H2S adsorbed on amorphous SiO2 with 4.1 OH per nm², coverage 0.69 per nm², intact / RPA@PBEsol//r2SCAN+rVV10 (remark: the same calculation in CCSD(T)-corrected RPA+rSE missed its lab check; one small patch, and a learned potential made the glass; the surface is metastable, as it has a lower form) / E_ads (negative for stable adsorption) -0.37 eV